First-principles data

We ran optB88-vdW on Pt$_3$PdNi$_4$ (P4mm, #99) and found that its net spin moment is 0.5 μ_B/atom.

We ran DFT (PBEsol) on the (100) surface of FePt2Ni (I-4m2) (7.4 Å film) and found that its net spin moment is 1.1 μ_B/atom.

When Dy$_2$CuGa (P4/mmm, #123) is calculated with hybrid DFT (HSE06) (remark: not the ground state), the net spin moment is 2.6 μ_B/atom.

We ran LDA+U on the (100) surface of CdNiF4 (Cmmm) (10.4 Å film) and found that its net spin moment is 0.3 μ_B/atom.

We ran hybrid DFT (HSE06) on FeNiGe (P-62m) and found that its net spin moment is 1.0 μ_B/atom.

We ran DFT (r2SCAN) on CePtBi (F-43m) and found that its net spin moment is 0.3 μ_B/atom.

We ran hybrid DFT (HSE06) on the (100) surface of RuCoNiAl (I-4m2) (7.2 Å film) and found that its net spin moment is 0.9 μ_B/atom.

When a (110) film of BaVS3 (about 11 Å thick) is calculated with DFT (PBEsol), the net spin moment is 0.1 μ_B/atom.

We ran DFT (PBEsol) on a (11-20) film of VGaO2 (about 8 Å thick (on the ordered crystal's own axes), with In for the outermost Ga) and found that its net spin moment is 0.0 μ_B/atom.

When Ba$_2$SrV$_3$O$_9$ (P$\bar{3}$m1, #164) is calculated with SCAN+rVV10, the net spin moment is 0.2 μ_B/atom.

When a (010) slab of Co$_4$Pt$_3$Ni (Immm, #71) (9.3 Å thick) is calculated with DFT (r2SCAN), the net spin moment is 1.2 μ_B/atom.

We ran hybrid DFT (HSE06) on an isolated sheet of manganese disulfide (P6$_3$mc, #186) (1 monolayer) and found that its net spin moment is 1.0 μ_B/atom.

We ran DFT (PBEsol) on a (11$\bar{2}$0) slab of CrZrCN (R3m, #160) (6.3 Å thick) (remark: not the ground state) and found that its net spin moment is 0.2 μ_B/atom.

When a (100) slab of Co$_3$Ni$_2$O$_8$ (C2/m, #12) (13.3 Å thick) is calculated with DFT (PBEsol), the net spin moment is 0.2 μ_B/atom.

When a (100) slab of SrNi$_2$ZnF$_8$ (Cmmm, #65) (10.2 Å thick) is calculated with hybrid DFT (HSE06), the net spin moment is 0.3 μ_B/atom.

We ran hybrid DFT (HSE06) on a (001) slab of lanthanum cobaltite (Pnma, #62) (10.8 Å thick) and found that its net spin moment is 0.4 μ_B/atom.